Calculated properties

At the HSE06 level, monoclinic Be2I3Cl in C2 shows a theoretical band gap of 5.11 eV.